{"compound": "HZO (HfZrO4)", "space_group": "#7", "system": "(H_i–Sc_Hf) defect complex, polar orthorhombic phase, Hf and Zr in alternate (001) planes, charge +1, spin 1/2, about C1 symmetry, nucleus: Zr with 7 O at 2.02 to 2.28 Å, 2.28 Å from the atom with the most spin", "method": "HSE", "remark": "the isotropic part is numerically unsure by about 3 MHz; the isotropic part lacks core polarization", "smallest-magnitude principal value of the ⁹¹Zr hyperfine tensor [MHz]": 7.29, "intermediate-magnitude principal value of the ⁹¹Zr hyperfine tensor [MHz]": 7.58, "⁹¹Zr principal hyperfine coupling constant of largest magnitude [MHz]": 8.31}